We ran r²SCAN on Ir at the Σ3 (111)[1-10] symmetric tilt grain boundary in bcc Mo (one solute atom per 0.69 nm²) (remark: only its sign was checked against measurements) and found that its free-surface minus interface segregation energy per solute atom (Rice-Wang, negative = embrittling), with the most stable site on either fracture surface is 0.55 eV and its ΔW_sep per unit area with the solute on its preferred fracture surface, at the most stable site is 0.13 J m-2.